r²SCAN gives Si8BAs (space group P1) a ΔHf of 0.0 eV atom⁻¹.
r²SCAN predicts that Ti2NbO2N3 (space group C2/m) has a ΔHf of -2.1 eV atom⁻¹.
r²SCAN predicts that LaAgTi2O6 (space group R3) has a ΔHf of -3.0 eV atom⁻¹.
r²SCAN predicts that MgRu2Si (space group Fm-3m) has a ΔHf of -0.4 eV atom⁻¹.